formula & symmetry & system & method & remark & result \\
\hline
Bi4As2S3 & P-3m1 & - & HSE06 with spin-orbit coupling & - & HSE06 direct–fundamental gap difference including SOC 0.20 eV; E_g(HSE06) − E_g(HSE06+SOC) 0.82 eV \\
Pd8Bi & I4/mmm & - & DFT-r2SCAN & - & crystal density 12.35 g/cm^3; ΔE vs. competing phases 4 meV per atom; cohesive energy of the solid 4.03 eV/atom; total density of states (TDOS) at E_F 1.02 per eV per atom \\
orthorhombic TaBeGa & Imma & - & DFT-r2SCAN & - & crystal density 10.89 g/cm^3; ΔE vs. competing phases 7 meV per atom; cohesive energy of the solid 5.21 eV/atom; total density of states (TDOS) at E_F 0.05 per eV per atom \\
monoclinic LaCu2O4 & C2/c & - & DFT-r2SCAN & - & shear modulus 52 GPa; Young modulus 140 GPa \\
Al4GeC4 & P63mc & - & r²SCAN, without spin-orbit coupling, averaged at 300 K, over all directions & - & average hole effective mass 2.04 m₀ \\
orthorhombic BaNi2Cu3 & Cmcm & (110) face, no spin & RPBE & - & electron work function 2.85 eV \\
ThOs2SiC & Cmcm & (001) surface & DFT-r2SCAN & - & γ_surf 2.21 J m-2 \\
trigonal Bi4GeS7 & P-3m1 & S-site vacancy & the study of a defect in DD-RSH-CAM (with r²SCAN+rVV10's lattice and size correction) & - & distance of the deepest anion-vacancy transition level from the closest band edge in DD-RSH-CAM 0.05 eV; DD-RSH-CAM donor transition level below the conduction band minimum 0.05 eV \\
rhombohedral ZrNI & R-3m & - & evGW0 & - & calculated VBM–CBM gap 2.14 eV \\
trigonal Mg4Ta2O9 & P3c1 & - & DFT-r2SCAN & - & magnetization M 0.00 μB per atom \\
monoclinic Zn8Ge8Sb15O & C2 & - & HSEsol & - & formation energy -0.04 eV/atom \\
monoclinic Ag2HgSiSe3S & Cm & - & DFT-r2SCAN & - & bulk modulus K 46 GPa \\
orthorhombic Ba3Cd9In2 & Immm & - & DFT-r2SCAN & - & bulk modulus K 38 GPa \\
monoclinic AgCuGa2Te2Se2 & C2 & - & DFT-HSE06 & - & calculated VBM–CBM gap 1.19 eV \\
monoclinic CdIn4Sb4Se & Cm & elements: metals & r²SCAN+rVV10 & - & formation energy E_f of the most favorable swap defect between two different elements 0.23 eV \\
Ti15GeO32 & P-4m2 & - & r²SCANh & - & formation energy -3.27 eV/atom \\
orthorhombic ordered Ga0.2Al0.8Sb & Imm2 & (010) face & band alignment in G0W0 (on r²SCAN's bands) & - & E_vac − E_VBM (G0W0, lowest-energy surface) 5.61 eV; depth of the G0W0 conduction band minimum below the vacuum level at the most stable surface 3.83 eV \\
trigonal ordered MoTe0.5Se1.5 & P3m1 & (0001) face & r²SCAN+D4 & - & γ_surf 0.17 J m-2 \\
monoclinic Sb4O5Br2 & P21/c & - & r²SCAN+rVV10 & - & formation energy -1.30 eV/atom \\
orthorhombic CdGaSbSe & Pca21 & - & r²SCAN+rVV10 & - & atomic volume 28.3 A^3/atom \\
cubic Hf6Pt7Al16 & Fm-3m & - & DFT-r2SCAN & - & bulk modulus K 161 GPa \\
wurtzite-derived Mg2PN3 & - & (010) face & r²SCAN+rVV10 & - & γ_surf 1.81 J m-2 \\
tetragonal Na2SnF6 & P42/mnm & - & DFT-HSE06 & - & atomic volume 14.7 A^3/atom \\
hexagonal WRh3 & P63/mmc & (10-10) face & DFT-r2SCAN & - & γ_surf 2.60 J m-2 \\
sulvanite Cu3NbTe4 & - & - & DFT-r2SCAN & - & shear modulus 23 GPa; Young modulus 57 GPa \\
monoclinic Fe6Ge5 & C2/m & - & DFT-r2SCAN & - & magnetization M 1.15 μB per atom \\
orthorhombic SrGaAsO & Cmcm & (100) face & r²SCAN+rVV10 & the crystal distorts in a learned potential & E_vac − E_VBM (semilocal DFT) 3.59 eV; electron affinity χ from a semilocal functional 2.97 eV \\
triclinic AsTeSe2 & P1 & - & G0W0 from r²SCAN & - & calculated E_g^G₀W₀ 0.83 eV \\
orthorhombic ZrPd2Zn & Pmmn & neutral Zn-site vacancy & DFT-r2SCAN & - & change in net spin moment caused by a single vacancy 0.00 μ_B \\
Ag2HgSiO4 & Fmm2 & - & DFT-r2SCAN & - & calculated VBM–CBM gap 0.09 eV \\
rhombohedral Bi3InTe6 & R3m & neutral Te-site vacancy, Te-rich & r²SCAN+rVV10 & - & E_form 1.44 eV \\
Ti3Mo3B4 & Amm2 & (113) surface & DFT-r2SCAN & - & γ_surf 3.22 J m-2 \\